Simulation summary

When the third intermediate in the aqueous cleavage of the Si-O bond of SiF3-OSi(NH2)3 (a cluster model of silicon oxynitride) by HF with H3O⁺ (3 further explicit waters, etchant at 1 mol/L, its parts already together, associative path; at this point: adduct) is calculated with B3LYP-D4/C-PCM, the d(Si–O) for the bond to the leaving group is 1.812 Å.

When the transition state in the aqueous cleavage of the Si-O bond of Si(SiH3)3-OH (a cluster model of silicon) by H3PO4 (3 further explicit waters, etchant at 1 mol/L, direct path with no adduct; at this point: Si-O forms, Si-O breaks and H transfer) is calculated with B3LYP-D4/C-PCM, the d(Si–O) for the bond to the leaving group is 1.827 Å, the magnitude of the imaginary vibrational frequency is 477 cm-1, the length of the partially formed Si-O bond is 2.261 Å and the angle between the forming bond and the leaving-group bond is 174 °.

When the fifth intermediate in the aqueous cleavage of the Si-O bond of Si(NH2)3-OSiH3 (a cluster model of silicon oxynitride) by water (helped by H3PO4) (3 further explicit waters, etchant at 1 mol/L, associative path; at this point: adduct) is calculated with B3LYP-D4/C-PCM, the d(Si–O) for the bond to the leaving group is 1.719 Å.

We ran B3LYP-D4/C-PCM on the first intermediate in the aqueous cleavage of the Si-O bond of Si(OSiH3)(OH)2-OSiH3 (a cluster model of SiO2) by acid hydrolysis with H3O⁺ (3 further explicit waters, etchant at 1 mol/L, associative path; at this point: adduct) and found that its d(Si–O) for the bond to the leaving group is 1.699 Å.

When aqueous SiF2-O in the ring SiF2O(SiH2O)2 (prior to attack on the bond marked by the dash) is calculated with B3LYP-D4/C-PCM, the d(Si–O) for the bond to the leaving group is 1.611 Å.

When the first intermediate in the aqueous cleavage of the Si-O bond of SiF3-OSiH3 (a cluster model of SiO2) by water (helped by NH4⁺) (3 further explicit waters, etchant at 1 mol/L, associative path; at this point: adduct) is calculated with B3LYP-D4/C-PCM, the d(Si–O) for the bond to the leaving group is 1.660 Å.

We ran B3LYP-D4/C-PCM on the third transition state in the aqueous cleavage of the Si-O bond of Si(OH)3-OH by H2O2 (keeping its O-O bond) (3 further explicit waters, etchant at 1 mol/L, associative path; at this point: Si-O breaks) and found that its d(Si–O) for the bond to the leaving group is 2.305 Å and its magnitude of the imaginary vibrational frequency is 151 cm-1.

When the activated complex in the gas-phase reaction between Si(CH$_{3}$)$_{3}$(OCH$_{3}$) and Si(OH)(OSiH$_{3}$)$_{3}$ yielding Si(OH)(CH$_{3}$)$_{3}$ and Si(OCH$_{3}$)(OSiH$_{3}$)$_{3}$ (singlet path; second reactant: a molecular model of a lone silanol; surface modeled: silica) is calculated with ωB97X-D3(BJ), the Si-O distance (longer forming bond) is 1.91 Å and the Si-O Mayer bond order (longer forming bond) is 0.57.

When gaseous Si(O)HBr (name: bromohydridooxosilicon) is calculated with ωB97X-D3(BJ), the interatomic distance d(Si-O) is 1.509 Å, the interatomic distance d(Si-H) is 1.472 Å, the interatomic distance d(Si-Br) is 2.171 Å, the bromine–silicon–hydrogen angle is 108 °, the bromine–silicon–oxygen angle is 126 ° and the hydrogen–silicon–oxygen angle is 126 °.

When the second intermediate in the aqueous cleavage of the Si-O bond of SiF3-OSi(OH)3 (a cluster model of SiO2) by water (helped by NH4⁺) (3 further explicit waters, etchant at 1 mol/L, associative path; at this point: adduct) is calculated with B3LYP-D4/C-PCM, the d(Si–O) for the bond to the leaving group is 1.653 Å.

When the third transition state in the aqueous cleavage of the Si-O bond of SiH-O at a corner of the cage Si4O6, whose other corners bear H (a cluster model of hydrogen silsesquioxane) by water (3 further explicit waters, in pure water, associative path; at this point: Si-O breaks and 2 H transfers) is calculated with B3LYP-D4/C-PCM, the d(Si–O) for the bond to the leaving group is 2.110 Å and the magnitude of the imaginary vibrational frequency is 179 cm-1.

We ran B3LYP-D4/C-PCM on the first intermediate in the aqueous cleavage of the Si-O bond of Si(OH)3-OAl(OH)3⁻ (a cluster model of a silicate of Al) by water (helped by H3PO4) (3 further explicit waters, etchant at 1 mol/L, associative path; at this point: adduct) and found that its d(Si–O) for the bond to the leaving group is 1.712 Å.